1. HfSnS2Te2 (P-3m1), neutral Sn-on-Hf antisite, 24-atom cell, from the pure elements: vdW-DF2 formation enthalpy 2.9 eV
2. Cd<sub>8</sub>S<sub>4</sub>SeTe<sub>3</sub> (P1, no. 1), neutral antisite Se on the S sublattice (Se<sub>S</sub>) (site 3 of 4), 32-atom supercell, referenced to the pure elements: DFT-HSE06 (remark: doubtful: it includes the strain energy of another functional's geometry) formation enthalpy 0.0 eV
3. In<sub>5</sub>Sn<sub>2</sub>Bi<sub>4</sub> (P2/m, no. 10), neutral missing Sn atom (v<sub>Sn</sub>), 33-atom supercell, referenced to the pure elements: DFT-PBEsol formation enthalpy 0.3 eV
4. NaAgGa<sub>2</sub>S<sub>4</sub> (I-4, no. 82), neutral antisite Ag on the Ga sublattice (Ag<sub>Ga</sub>) (site 1 of 2), 32-atom supercell, referenced to the pure elements: DFT (LDA) (remark: doubtful: it includes the strain energy of another functional's geometry) formation enthalpy 3.6 eV
5. LiEuPSe4 (Ama2), neutral Li-on-P antisite, 28-atom cell, from the pure elements: MACE-MPA-0 (machine-learned potential) formation enthalpy 0.0 eV
6. VCuZn<sub>6</sub> (P4/mmm, no. 123), neutral antisite vanadium on the Zn sublattice (next to 2 Cu, 2 V and 8 Zn), 32-atom supercell, referenced to the pure elements: BEEF-vdW (remark: doubtful: it includes the strain energy of another functional's geometry) formation enthalpy 0.3 eV
7. Zr<sub>2</sub>Ru<sub>3</sub>In (P4/mmm, no. 123), neutral antisite In on the Ru sublattice (In<sub>Ru</sub>) (next to 4 In, 6 Ru and 4 Zr), 24-atom supercell, referenced to the pure elements: DFT-HSE06 (remark: doubtful: it includes the strain energy of another functional's geometry) formation enthalpy 1.7 eV
8. NpAsS (P4/nmm), neutral S-on-As antisite, 24-atom cell, from the pure elements: DFT-PBEsol formation enthalpy -0.4 eV
9. V2WMoS8 (P3m1), neutral S vacancy (site 6 of 8), 36-atom cell, from the pure elements: PET-OMat-S (machine-learned potential) (remark: doubtful: it includes the strain energy of another functional's geometry) formation enthalpy 3.0 eV
10. CaLa2Zn (P4/mmm), neutral La vacancy, 32-atom cell, from the pure elements: optPBE-vdW (remark: doubtful: it includes the strain energy of another functional's geometry) formation enthalpy 1.5 eV
11. In<sub>5</sub>Ga<sub>2</sub>P<sub>2</sub>As<sub>5</sub> (Imm2, no. 44), neutral missing Ga atom (v<sub>Ga</sub>), 28-atom supercell, referenced to the pure elements: DFT (LDA) formation enthalpy 3.5 eV
12. TaZrS<sub>4</sub> (P2/m, no. 10), neutral Ta self-interstitial (Ta<sub>i</sub>), 24-atom supercell, referenced to the pure elements: r2SCAN+D3(BJ)-ATM+SOC (remark: doubtful: it includes the strain energy of another functional's geometry) formation enthalpy -0.3 eV
13. Hf<sub>3</sub>IrAu<sub>2</sub>Al<sub>3</sub> (P31m, no. 157), neutral antisite Ir on the Al sublattice (Ir<sub>Al</sub>), 27-atom supercell, referenced to the pure elements: vdW-DF3-opt2 (remark: doubtful: it includes the strain energy of another functional's geometry) formation enthalpy 0.8 eV
14. CdSnZn<sub>2</sub>O<sub>4</sub> (Pm, no. 6), neutral antisite Cd on the Zn sublattice (Cd<sub>Zn</sub>) (site 2 of 2), 32-atom supercell, referenced to the pure elements: r2SCAN+D3(BJ) (remark: doubtful: a label or description may not fit the structure that was computed) formation enthalpy 1.0 eV
15. Na<sub>2</sub>MnSiSe<sub>4</sub> (P-4, no. 81), neutral missing Mn atom (v<sub>Mn</sub>) (site 2 of 2), 32-atom supercell, referenced to the pure elements: DFT-r2SCAN formation enthalpy 3.1 eV
16. ZrBr<sub>2</sub>I<sub>2</sub> (P-1, no. 2), neutral missing Br atom (v<sub>Br</sub>), 30-atom supercell, referenced to the pure elements: r2SCAN+rVV10 (remark: doubtful: it includes the strain energy of another functional's geometry) formation enthalpy 2.9 eV